DFT results

According to RPBE, Ru2TiAl [P4/mmm] (remark: doubtful: it includes the strain energy of another functional's geometry) has an energy of mixing from RuAl and RuTi in the Pm-3m structure of -43.08 meV/atom.